Crystal & Symmetry & Functional & Result \\
\hline
LaYSe3 & Pnma & r2SCAN+rVV10 & rms displacement of Se along the a axis at 298 K 0.091 Å; root mean square displacement (RMSD) of Se along the crystallographic b axis at 298 K 0.086 Å; 298 K rms displacement ⟨u_c²⟩^(1/2) of selenium atoms 0.090 Å \\
Zn2InSbO6 & R3 & r2SCAN & 298 K rms displacement ⟨u_c²⟩^(1/2) of oxygen atoms 0.086 Å; u_rms of O perpendicular to c at 298 K 0.075 Å \\
V2O3 & #2 & r2SCAN+U & rms displacement of V along the a axis at 298 K 0.064 Å; root mean square displacement (RMSD) of V along the crystallographic b axis at 298 K 0.061 Å; 298 K rms displacement ⟨u_c²⟩^(1/2) of vanadium atoms 0.061 Å; rms displacement of O along the a axis at 298 K 0.070 Å; root mean square displacement (RMSD) of O along the crystallographic b axis at 298 K 0.070 Å; 298 K rms displacement ⟨u_c²⟩^(1/2) of oxygen atoms 0.075 Å \\
Ba4FeRuO8 & Cmmm & r2SCAN+U & rms displacement of Ru along the a axis at 298 K 0.057 Å; root mean square displacement (RMSD) of Ru along the crystallographic b axis at 298 K 0.062 Å; 298 K rms displacement ⟨u_c²⟩^(1/2) of ruthenium atoms 0.057 Å; rms displacement of O along the a axis at 298 K 0.089 Å; root mean square displacement (RMSD) of O along the crystallographic b axis at 298 K 0.086 Å; 298 K rms displacement ⟨u_c²⟩^(1/2) of oxygen atoms 0.089 Å \\
CsCN5 & P21/c & r2SCAN & rms displacement of N along the a axis at 298 K 0.151 Å; root mean square displacement (RMSD) of N along the crystallographic b axis at 298 K 0.153 Å; 298 K rms displacement ⟨u_c²⟩^(1/2) of nitrogen atoms 0.160 Å \\
La4O4S3 & Amm2 & r2SCAN & rms displacement of S along the a axis at 298 K 0.126 Å; root mean square displacement (RMSD) of S along the crystallographic b axis at 298 K 0.094 Å; 298 K rms displacement ⟨u_c²⟩^(1/2) of sulfur atoms 0.095 Å \\
TaCa3N3 & #63 & r2SCAN & rms displacement of N along the a axis at 298 K 0.082 Å; root mean square displacement (RMSD) of N along the crystallographic b axis at 298 K 0.091 Å; 298 K rms displacement ⟨u_c²⟩^(1/2) of nitrogen atoms 0.099 Å \\
MnSmCsSe3 & #63 & r2SCAN+rVV10 & rms displacement of Cs along the a axis at 298 K 0.138 Å; root mean square displacement (RMSD) of Cs along the crystallographic b axis at 298 K 0.131 Å; 298 K rms displacement ⟨u_c²⟩^(1/2) of cesium atoms 0.195 Å; rms displacement of Sm along the a axis at 298 K 0.092 Å; root mean square displacement (RMSD) of Sm along the crystallographic b axis at 298 K 0.133 Å; 298 K rms displacement ⟨u_c²⟩^(1/2) of samarium atoms 0.089 Å \\
Cu3KS2 & #12 & r2SCAN & rms displacement of K along the a axis at 298 K 0.138 Å; root mean square displacement (RMSD) of K along the crystallographic b axis at 298 K 0.134 Å; 298 K rms displacement ⟨u_c²⟩^(1/2) of potassium atoms 0.138 Å; rms displacement of Cu along the a axis at 298 K 0.144 Å; root mean square displacement (RMSD) of Cu along the crystallographic b axis at 298 K 0.143 Å; 298 K rms displacement ⟨u_c²⟩^(1/2) of copper atoms 0.139 Å \\
CoMoO3(SeO3)·H2O & #2 & r2SCAN+U & rms displacement of O along the a axis at 298 K 0.108 Å; root mean square displacement (RMSD) of O along the crystallographic b axis at 298 K 0.118 Å; 298 K rms displacement ⟨u_c²⟩^(1/2) of oxygen atoms 0.118 Å \\
Ca5SrSe6 & #12 & r2SCAN+rVV10 & rms displacement of Sr along the a axis at 298 K 0.091 Å; root mean square displacement (RMSD) of Sr along the crystallographic b axis at 298 K 0.091 Å; 298 K rms displacement ⟨u_c²⟩^(1/2) of strontium atoms 0.091 Å; rms displacement of Ca along the a axis at 298 K 0.097 Å; root mean square displacement (RMSD) of Ca along the crystallographic b axis at 298 K 0.097 Å; 298 K rms displacement ⟨u_c²⟩^(1/2) of calcium atoms 0.097 Å \\
B19 PtV & - & r2SCAN & rms displacement of V along the a axis at 298 K 0.060 Å; root mean square displacement (RMSD) of V along the crystallographic b axis at 298 K 0.069 Å; 298 K rms displacement ⟨u_c²⟩^(1/2) of vanadium atoms 0.059 Å; rms displacement of Pt along the a axis at 298 K 0.059 Å; root mean square displacement (RMSD) of Pt along the crystallographic b axis at 298 K 0.052 Å; 298 K rms displacement ⟨u_c²⟩^(1/2) of platinum atoms 0.058 Å \\
ZrMnS3 & #11 & r2SCAN & rms displacement of S along the a axis at 298 K 0.084 Å; root mean square displacement (RMSD) of S along the crystallographic b axis at 298 K 0.079 Å; 298 K rms displacement ⟨u_c²⟩^(1/2) of sulfur atoms 0.082 Å \\
MgBa3GeN4 & #52 & r2SCAN & rms displacement of Ge along the a axis at 298 K 0.075 Å; root mean square displacement (RMSD) of Ge along the crystallographic b axis at 298 K 0.071 Å; 298 K rms displacement ⟨u_c²⟩^(1/2) of germanium atoms 0.079 Å; rms displacement of N along the a axis at 298 K 0.106 Å; root mean square displacement (RMSD) of N along the crystallographic b axis at 298 K 0.086 Å; 298 K rms displacement ⟨u_c²⟩^(1/2) of nitrogen atoms 0.107 Å \\
KNH2SO3 & #57 & r2SCAN & rms displacement of H along the a axis at 298 K 0.229 Å; root mean square displacement (RMSD) of H along the crystallographic b axis at 298 K 0.178 Å; 298 K rms displacement ⟨u_c²⟩^(1/2) of hydrogen atoms 0.211 Å; rms displacement of S along the a axis at 298 K 0.129 Å; root mean square displacement (RMSD) of S along the crystallographic b axis at 298 K 0.119 Å; 298 K rms displacement ⟨u_c²⟩^(1/2) of sulfur atoms 0.115 Å \\
CdBeSe2 & Pmc21 & r2SCAN & rms displacement of Se along the a axis at 298 K 0.101 Å; root mean square displacement (RMSD) of Se along the crystallographic b axis at 298 K 0.098 Å; 298 K rms displacement ⟨u_c²⟩^(1/2) of selenium atoms 0.094 Å \\